| Compound | Case | Method | Remark | Result |
|---|---|---|---|---|
| bare Ta(110) | ordered monolayer of the amine C12H27N (R-NH2 → RNH2*, R = dodecyl), 4.35 molecules per nm², 1 per cell | rev-vdW-DF2 | not checked against measurements | reaction energy per molecule (from the uncoated surface and the gas, negative if favourable) -1.90 eV; reaction energy per area (from the uncoated surface and the gas, negative if favourable) -8.3 eV/nm²; work function of the uncoated surface 4.98 eV |
| bare Al(111) | ordered monolayer of the thiol C11H25NS (R-SH → RS* + ½ H2, R = 11-aminoundecyl), 3.63 molecules per nm², 1 per cell | rev-vdW-DF2 | not checked against measurements; a thicker slab binds a little more weakly | reaction energy per molecule (from the uncoated surface and the gas, negative if favourable) -2.21 eV; reaction energy per area (from the uncoated surface and the gas, negative if favourable) -8.0 eV/nm² |
| clean Re(0001) | ordered monolayer of the amine C18H39N (R-NH2 → RNH2*, R = octadecyl), 4.36 molecules/nm², 2 per cell | r²SCAN+rVV10 on rev-vdW-DF2 geometries | not checked against measurements | reaction energy per molecule (from the uncoated surface and the gas, negative if favourable) -2.50 eV; work function of the uncoated surface 5.17 eV |
| clean Ni(111) | ordered monolayer of the phosphonic acid C12H24F3O3P (R-PO(OH)2 → RPO3H* + ½ H2, R = 12,12,12-trifluorododecyl), 4.81 molecules/nm², 1 per cell | BEEF-vdW on rev-vdW-DF2 geometries | not checked against measurements | reaction energy per molecule (from the uncoated surface and the gas, negative if favourable) -1.78 eV; work function of the uncoated surface 5.28 eV |